Calculated properties

one Cd atom on free-standing pristine monolayer 1T-TiS2, where it lands / r²SCAN+rVV10 (remark: this method missed its lab check) / distance of the atom from the monolayer mid-plane: 3.26 Å